Task: estimate the DFT (LDA) result for monoclinic OsAlO4 (P2_1/c).
Answer: net spin moment 0.08 μ_B/atom